Computed values

a free-standing (101) film of 6 cation layers cut from tetragonal (P42/nmc) HfO2 (indexed on a 3.6 × 3.6 × 5.2 Å cell, bare, doped with 1 Ta for Hf and 1 N for O per 45 Å² cell, dopants in the middle layers) was studied in PBEsol on r2SCAN+rVV10 geometries (remark: not checked against measurements; the doped film is only metastable), where its solution energy (taking up monoclinic TaON and giving off monoclinic HfO2) equals 0.665 eV per Ta and its absolute change on doping in the vacuum-level difference between the two faces equals 0.02 eV.